Computed values

formula, symmetry, theory, remark, result
LiAg2Ge, "Fm-3m, #225", r²SCAN, -, C11 85.9 GPa; C12 71.0 GPa; C44 52.0 GPa
MgNiTi2O6, "R3, #146", r2SCAN+U, -, C11 347 GPa; C12 157 GPa; C13 108 GPa; C33 287 GPa; C44 88.3 GPa; C14 9.6 GPa
CaY4S6, Cmcm, r²SCAN, -, C11 148 GPa; C12 56.1 GPa; C13 37.4 GPa; C22 123 GPa; C23 49.2 GPa; C33 117 GPa
C6H18N2O10Te2V2, "P2_1/c, #14", r2SCAN+U+rVV10, -, C46 -0.7 GPa
Sc2PtSi3, "Fmmm, #69", r²SCAN, -, C11 147 GPa; C12 49.0 GPa; C13 52.2 GPa; C22 292 GPa; C23 138 GPa; C33 289 GPa
Ca4MgPd5, "P4/mmm, #123", r²SCAN, -, C11 83.7 GPa; C12 56.7 GPa; C13 53.4 GPa; C33 99.2 GPa; C44 30.0 GPa; C66 30.3 GPa
MgAl2Te3Se, "P1, #1", r2SCAN+rVV10, -, C44 27.5 GPa; C55 27.6 GPa; C66 22.5 GPa; C14 1.3 GPa; C15 -3.8 GPa; C16 3.3 GPa
CaMg4V3O12, Cc, r2SCAN+U, -, C11 222 GPa; C12 81.5 GPa; C13 80.1 GPa; C22 223 GPa; C23 80.1 GPa; C33 178 GPa
CaGe(BO3)2, "C2/c, #15", r²SCAN, -, C46 21.7 GPa
SrMn3(P2O7)2, "P2_1/c, #14", r2SCAN+U, -, C11 135 GPa; C12 56.9 GPa; C13 69.4 GPa; C22 121 GPa; C23 65.9 GPa; C33 175 GPa
Cu2HfTe2S, C2/m, r²SCAN, -, C44 18.6 GPa; C55 30.9 GPa; C66 19.5 GPa; C15 9.7 GPa; C25 7.3 GPa; C35 9.1 GPa
Ba4AlGe3, Pmm2, r²SCAN, -, C44 17.1 GPa; C55 11.7 GPa; C66 35.1 GPa
MnInF4, "P-1, #2", r2SCAN+U, -, C24 -0.2 GPa; C25 -8.5 GPa; C26 -1.2 GPa; C34 -24.0 GPa; C35 13.4 GPa; C36 5.8 GPa
Hf2Zr3Zn, "P4/mmm, #123", r²SCAN, -, C11 156 GPa; C12 57.1 GPa; C13 87.0 GPa; C33 121 GPa; C44 71.0 GPa; C66 28.6 GPa
BaAu2SiSeS3, "P1, #1", r2SCAN+rVV10, -, C44 9.5 GPa; C55 16.3 GPa; C66 16.2 GPa; C14 6.5 GPa; C15 -0.1 GPa; C16 0.8 GPa
Al2GeTe4, "I-4, #82", r2SCAN+rVV10, elastically unstable, C11 40.7 GPa; C12 18.6 GPa; C13 26.2 GPa; C33 32.7 GPa; C44 4.0 GPa; C66 -10.2 GPa
ZnMn3O10, "P-1, #2", r2SCAN+U+rVV10, -, C24 -1.2 GPa; C25 1.7 GPa; C26 -0.6 GPa; C34 -0.2 GPa; C35 1.0 GPa; C36 0.8 GPa
C18H13Br, "P-1, #2", r2SCAN+rVV10, -, C44 5.2 GPa; C55 4.9 GPa; C66 3.4 GPa; C14 -0.2 GPa; C15 -0.3 GPa; C16 0.3 GPa
V5Se4, "C2/m, #12", r²SCAN, -, C11 123 GPa; C12 38.0 GPa; C13 7.0 GPa; C22 142 GPa; C23 27.7 GPa; C33 147 GPa
AgSnTeO6, "C2/c, #15", r²SCAN, -, C11 249 GPa; C12 123 GPa; C13 55.3 GPa; C22 212 GPa; C23 38.0 GPa; C33 104 GPa
V6NiAu, "Pm-3, #200", r²SCAN, -, C11 359 GPa; C12 84.5 GPa; C44 73.1 GPa
GeIrS4, C2/m, r2SCAN+rVV10, -, C11 49.9 GPa; C12 26.2 GPa; C13 16.5 GPa; C22 127 GPa; C23 63.5 GPa; C33 187 GPa
La2NTe, Cccm, r2SCAN+rVV10, -, C44 19.5 GPa; C55 35.2 GPa; C66 27.4 GPa
CaLa4N4, I4/m, r²SCAN, -, C16 -4.8 GPa